PET-OMat-S (machine-learned potential) gives tetragonal ZnCoFe2 in P4/mmm, no. 123 a bulk modulus B0 of 141 GPa.
PBEsol predicts that monoclinic SnGe6SeTe6 in Cm, no. 8 (uniaxially strained by +1.5% along [100]) has a hole eff. mass (directional harmonic avg.) of 0.224 m0.